{"compound": "W2Mo2Te3SSe4", "space_group": "Pm", "method": "optB88-vdW", "remark": "doubtful: it includes the strain energy of another functional's geometry", "E_mix (ref. WMoS2Se2 and WMoTe2Se2, both Pm) [meV atom⁻¹]": 13.09}
{"compound": "WMoTeSSe2", "space_group": "Pm, #6", "method": "LDA", "remark": "doubtful: it includes the strain energy of another functional's geometry", "E_mix (ref. WMoS2Se2 and WMoTe2Se2, both Pm) [meV atom⁻¹]": 10.77}